{"formula": "TbPd3Au4", "sg": "R-3m", "xc": "r²SCAN", "formation energy per atom [eV/atom]": -0.44}
{"formula": "TiVO4", "sg": "Pc", "xc": "r2SCAN+U", "formation energy per atom [eV/atom]": -2.76}